According to PBEsol on rescaled r2SCAN geometries, cleavage fracture on a (111) plane decorated with Ag_Rh substitutional defects in rhodium metal (space group Fm-3m, no. 225) (1 Ag per 4 primitive in-plane unit cells (planar density 4.0 × 10¹⁴ cm⁻²), electrically neutral cell, fracture plane between layers initially 2.19 Å apart) (remark: not checked against measurements; may be of another magnetic state) has a Griffith work of fracture after relaxation (both fracture surfaces together) of 4.24 J/m^2.
At the DFT-r2SCAN level, brittle cleavage parallel to the (10-10) crystallographic plane of Ni2Al3 (space group P-3m1, no. 164) (D5_13 structure, cut at an interplanar spacing of 1.16 Å, one fracture surface Al-terminated, the other terminated by both Ni and Al) (remark: not checked against measurements) shows a work of cleavage into two relaxed (1×1) surfaces of 3.99 J/m^2, an ideal work of separation W_sep to create two unrelaxed surfaces of 4.26 J/m^2, a maximum traction under rigid separation of 26.2 GPa, a separation δ at maximum traction of 0.6 Å and an unrelaxed work of separation per bond broken of 0.52 eV.
According to PBEsol on rescaled r2SCAN geometries, cleavage fracture on a (111) plane decorated with Nb_Ir substitutional defects in iridium (space group Fm-3m, no. 225) (1 Nb per 4 primitive in-plane unit cells (planar density 3.91 × 10¹⁴ cm⁻²), electrically neutral cell, fracture plane between layers initially 2.22 Å apart) (remark: not checked against measurements) has a Griffith work of fracture after relaxation (both fracture surfaces together) of 5.47 J/m^2.
According to r2SCAN on rescaled PBEsol geometries, (110) cleavage through a layer of interstitial H in iron (space group Im-3m, no. 229) (1 H per 4 primitive in-plane unit cells (planar density 4.55 × 10¹⁴ cm⁻²), electrically neutral cell, fracture plane between layers initially 1.97 Å apart) (remark: not checked against measurements) has a Griffith work of fracture after relaxation (both fracture surfaces together) of 4.47 J/m^2.
According to r2SCAN+rVV10 on r2SCAN geometries, brittle cleavage parallel to the (100) crystallographic plane of titanium trialuminide (space group I4/mmm, no. 139) (D0₂₂, cut across a 1.91 Å interlayer gap, an Ti-Al layer exposed on each side) (remark: not checked against measurements; r2SCAN probably overstates the clean faces' magnetism) has a work of cleavage into two relaxed (1×1) surfaces of 4.29 J/m^2, an ideal work of separation W_sep to create two unrelaxed surfaces of 4.31 J/m^2 and an ideal cleavage strength (rigid separation, estimated at the opening where the r2SCAN stress peaks) of 26.3 GPa.
According to DFT-r2SCAN, cleavage on the (110) plane of Pt2Si (space group I4/mmm) (cut between atomic planes 1.39 Å apart, with Pt outermost on one side and Si on the other) (remark: not checked against measurements) has a work of cleavage into two relaxed (1×1) surfaces of 4.14 J/m^2, an ideal work of separation W_sep to create two unrelaxed surfaces of 4.36 J/m^2, a maximum traction under rigid separation of 31.4 GPa, a separation δ at maximum traction of 0.38 Å and an unrelaxed work of separation per bond broken of 0.75 eV.
According to PBEsol on rescaled r2SCAN geometries, brittle cleavage parallel to the (11-20) crystallographic plane of yttrium (space group P63/mmc, no. 194) (split where the atomic layer spacing is 1.84 Å) (remark: not checked against measurements) has a work of cleavage into two relaxed (1×1) surfaces of 2.23 J/m^2, an ideal work of separation W_sep to create two unrelaxed surfaces of 2.30 J/m^2 and an ideal cleavage strength (rigid separation, estimated at the opening where the r2SCAN stress peaks) of 9.64 GPa.
At the r2SCAN+rVV10 on r2SCAN geometries level, brittle cleavage parallel to the (11-20) crystallographic plane of titanium diboride (space group P6/mmm, no. 191) (structure type AlB2, layer spacing d = 1.51 Å at the cleavage plane, two Ti–B-terminated surfaces) (remark: not checked against measurements) shows a work of cleavage into two relaxed (1×1) surfaces of 9.00 J/m^2, an ideal work of separation W_sep to create two unrelaxed surfaces of 9.10 J/m^2 and an ideal cleavage strength (rigid separation, estimated at the opening where the r2SCAN stress peaks) of 69.6 GPa.
At the PBEsol on rescaled r2SCAN geometries level, brittle cleavage parallel to the (01-12) crystallographic plane of titanium disilicide (space group P6222, no. 180) (C40 structure, cleaved between planes 0.44 Å apart, 1 Si per surface cell in the outer layer of one face and 2 Si per cell on the other) (remark: not checked against measurements; may be of another magnetic state) shows a work of cleavage into two relaxed (1×1) surfaces of 4.52 J/m^2, an ideal work of separation W_sep to create two unrelaxed surfaces of 4.97 J/m^2 and an ideal cleavage strength (rigid separation, estimated at the opening where the r2SCAN stress peaks) of 32.3 GPa.
At the DFT-r2SCAN level, brittle cleavage parallel to the (110) crystallographic plane of strontia (space group Fm-3m, no. 225) (separated between two adjacent mixed Sr–O layers, originally 1.82 Å apart) (remark: not checked against measurements) shows a work of cleavage into two relaxed (1×1) surfaces of 2.65 J/m^2, an ideal work of separation W_sep to create two unrelaxed surfaces of 3.02 J/m^2, a maximum traction under rigid separation of 16.8 GPa, a separation δ at maximum traction of 0.68 Å and an unrelaxed work of separation per bond broken of 0.89 eV.
At the PBEsol on rescaled r2SCAN geometries level, cleavage on the (111) plane of CuZn (space group Pm-3m) (with a stepped cut in a cell of 4.13 × 7.15 Å) (remark: not checked against measurements; may depend on the slab's thickness) shows a relaxed W_sep (two-surface total, lowest-energy r2SCAN geometry found) of 3.18 J/m^2.
At the DFT-r2SCAN level, brittle cleavage parallel to the (10-10) crystallographic plane of molybdenum phosphide (space group P-6m2, no. 187) (WC structure, interlayer spacing of 1.87 Å at the cleavage plane before separation, one face P-terminated and the other Mo-terminated) (remark: not checked against measurements; r2SCAN probably overstates the clean faces' magnetism) shows a work of cleavage into two relaxed (1×1) surfaces of 4.20 J/m^2, an ideal work of separation W_sep to create two unrelaxed surfaces of 5.15 J/m^2, a maximum traction under rigid separation of 39.2 GPa, a separation δ at maximum traction of 0.54 Å and an unrelaxed work of separation per bond broken of 1.65 eV.
At the PBEsol on rescaled r2SCAN geometries level, brittle cleavage parallel to the (100) crystallographic plane of boron nitride (space group F-43m, no. 216) (5.11 Å × 5.11 Å simulation cell, separated along a stepped cut) (remark: not checked against measurements; may depend on the slab's thickness) shows a relaxed W_sep (two-surface total, lowest-energy r2SCAN geometry found) of 10.06 J/m^2.
At the DFT-r2SCAN level, cleavage through a sheet of As on Ru sites in the (0001) plane of Ru (space group P63/mmc) (3.95 As per nm² or 1 per 4 primitive cells of the plane, neutral cell, cut between atomic planes 2.13 Å apart) (remark: not checked against measurements; r2SCAN probably overstates the clean faces' magnetism) shows a Griffith work of fracture after relaxation (both fracture surfaces together) of 4.45 J/m^2.
At the PBEsol on rescaled r2SCAN geometries level, brittle cleavage parallel to the (111) crystallographic plane of gallium(III) phosphide (space group F-43m, no. 216) (interlayer spacing 2.36 Å at the cut, Ga termination on one face and P on the other) (remark: not checked against measurements; may depend on the slab's thickness) shows a work of cleavage into two relaxed (1×1) surfaces of 3.19 J/m^2 and an ideal work of separation W_sep to create two unrelaxed surfaces of 3.24 J/m^2.
At the PBEsol on rescaled r2SCAN geometries level, brittle cleavage parallel to the (110) crystallographic plane of NiGa (space group Pm-3m, no. 221) (separated between two adjacent mixed Ni–Ga layers, originally 2.03 Å apart) (remark: not checked against measurements) shows a work of cleavage into two relaxed (1×1) surfaces of 2.57 J/m^2, an ideal work of separation W_sep to create two unrelaxed surfaces of 2.85 J/m^2 and an ideal cleavage strength (rigid separation, estimated at the opening where the r2SCAN stress peaks) of 20.7 GPa.
At the DFT-r2SCAN level, cleavage fracture on a (111) plane decorated with Bi_Cu substitutional defects in copper (space group Fm-3m, no. 225) (1 Bi per 2 primitive in-plane unit cells (planar density 9.04 × 10¹⁴ cm⁻²), electrically neutral cell, fracture plane between layers initially 2.06 Å apart) (remark: not checked against measurements; the guests by themselves already part the crystal) shows a Griffith work of fracture after relaxation (both fracture surfaces together) of 0.957 J/m^2.
According to r2SCAN+rVV10 on r2SCAN geometries, cleavage on the (100) plane of PdSi (space group Pnma) (MnP-type structure, axes b < a < c, a corrugated cut whose sides interlock by 0.03 Å, with Pd outermost on both sides) (remark: not checked against measurements) has a work of cleavage into two relaxed (1×1) surfaces of 3.72 J/m^2.
According to r2SCAN+rVV10 on r2SCAN geometries, brittle cleavage parallel to the (100) crystallographic plane of vanadium (space group Im-3m, no. 229) (split where the atomic layer spacing is 1.49 Å) (remark: not checked against measurements; r2SCAN probably overstates the clean faces' magnetism) has a work of cleavage into two relaxed (1×1) surfaces of 5.64 J/m^2, an ideal work of separation W_sep to create two unrelaxed surfaces of 5.82 J/m^2 and an ideal cleavage strength (rigid separation, estimated at the opening where the r2SCAN stress peaks) of 27.8 GPa.
At the r2SCAN+rVV10 on r2SCAN geometries level, cleavage on the (010) plane of ZrO2 (space group P21/c) (baddeleyite structure, axes a < b < c, β = 99°, cut between atomic planes 0.08 Å apart, with O outermost on both sides) (remark: not checked against measurements; may depend on the slab's thickness; the slab may have begun to change phase, so it may depend on the thickness) shows a work of cleavage into two relaxed (1×1) surfaces of 3.39 J/m^2.
According to PBEsol on rescaled r2SCAN geometries, brittle cleavage parallel to the (0001) crystallographic plane of osmium (space group P63/mmc, no. 194) (split where the atomic layer spacing is 2.16 Å) (remark: not checked against measurements) has a work of cleavage into two relaxed (1×1) surfaces of 6.80 J/m^2, an ideal work of separation W_sep to create two unrelaxed surfaces of 7.00 J/m^2 and an ideal cleavage strength (rigid separation, estimated at the opening where the r2SCAN stress peaks) of 50.6 GPa.
According to r2SCAN+rVV10 on r2SCAN geometries, cleavage on the (100) plane of Ge (space group Fd-3m) (cut between atomic planes 1.42 Å apart) (remark: not checked against measurements) has a work of cleavage into two relaxed (1×1) surfaces of 3.49 J/m^2, an ideal work of separation W_sep to create two unrelaxed surfaces of 3.72 J/m^2 and an ideal cleavage strength (rigid separation, estimated at the opening where the r2SCAN stress peaks) of 25.0 GPa.
According to RPBE on rescaled r2SCAN geometries, brittle cleavage parallel to the (0001) crystallographic plane of tantalum disilicide (space group P6222, no. 180) (C40-type, cleavage between two mixed Ta–Si planes spaced 2.19 Å apart) (remark: not checked against measurements) has a work of cleavage into two relaxed (1×1) surfaces of 4.38 J/m^2, an ideal work of separation W_sep to create two unrelaxed surfaces of 4.63 J/m^2 and an ideal cleavage strength (rigid separation, estimated at the opening where the r2SCAN stress peaks) of 35.7 GPa.
At the r2SCAN+rVV10 level, brittle cleavage parallel to the (0001) crystallographic plane of bismuth(III) selenide (space group R-3m, no. 166) (tetradymite-type, separated at a 2.80 Å interlayer spacing, Se outermost on both halves) (remark: not checked against measurements) shows a work of cleavage into two relaxed (1×1) surfaces of 0.291 J/m^2, an ideal work of separation W_sep to create two unrelaxed surfaces of 0.291 J/m^2, a maximum traction under rigid separation of 1.27 GPa and a separation δ at maximum traction of 0.8 Å.